DFT results

formula, space group, case, functional, remark, calculated band gap [eV]
BaGdGe2, No. 63, -, HSE12s, -, 0.00
Zn4Sn4PNAs6, No. 1, -, PBEsol+D3(BJ), -, 0.00
Ba2Hg2AsSbF2, No. 99, -, HSE06, -, 0.00
GeC, P3m1, at 6 GPa, AM05, -, 1.88
Fe7Co, No. 47, -, r²SCAN, -, 0.00
BaCuGa3, No. 107, +2.4% biaxial strain in the (001) plane, HSE06, -, 0.00
Y3Pd2Al, P4/mmm, -, SG4, -, 0.00
Mg5BeS3Se3, P3m1, -, HSE06, -, 3.86
Ga2Al2NP3, P3m1, -, LDA, doubtful: the gap is so narrow that the bands may be crossed or inverted, 0.10
TiOsPb, No. 63, -, v2-sregTM, -, 0.00
MnRu8Pt2Pd, No. 38, -, PBEsol, not the ground state, 0.00
Pb6CdSe7, No. 139, -, evGW0@r²SCAN, -, 0.95
RbSr2BiO5, No. 71, -, GW (G₀W₀@r²SCAN), -, 3.27
PtB, No. 63, -, r²SCAN+rVV10, -, 0.00
RbAlP, No. 12, +1.6% uniaxial strain along [010], optB88-vdW, -, 0.66
Li3PSe4, No. 31, "-2.4% biaxial strain in the (010) plane, other dimensions held", HSE06, -, 2.93
ordered PbMg2S0.5Se2.5, No. 156, on the lattice of Pb2Cd4SSe5, B3PW91, -, 2.10
SnNi3Au3In3, P3m1, -, PBEsol, -, 0.00
Y4AuCd, P4/mmm, -, WC, -, 0.00
MgHF, Pmn21, -, B1WC, -, 5.91
Ni5GaP, P4/mmm, -, HSE06, -, 0.00
CSe, No. 62, at 1 GPa, r²SCAN+D3(BJ), doubtful: two programs disagree under rev-vdW-DF2, 2.16
WTaMoCo5, Cm, on the lattice of WTaMoRu5, HSE06, doubtful, 0.00
ordered Hf2Fe2CuRhAl0.5In1.5, No. 42, -0.5% biaxial strain in the (001) plane, PBEsol+DMFT, -, 0.00